Calculated properties

compound  case  theory  remark  core-level Hf 4f7/2 binding-energy shift (relative to the substrate's own line) [eV]  initial-state part of the Hf 4f7/2 shift (relative to the substrate's own line) [eV]  final-state (screening) part of the Hf 4f7/2 shift (relative to the substrate's own line) [eV]
fluorinated (-111) face of monoclinic-phase HfO2 carrying 18.3 fluorine atoms per square nanometer  surface Hf atom (bonded to 4 F and 4 O; 2.2 Å below the adsorbate-free surface's top heavy atom) beside intact adsorbed acetic acid, coverage 0.76 per nm²  r²SCAN ΔSCF on r²SCAN+rVV10 geometries  its lab check passed, but had no case like this; the surface is metastable, as it has a lower form; a bond of the surface opens; less sure for a transition metal in a compound  0.92  0.58  0.34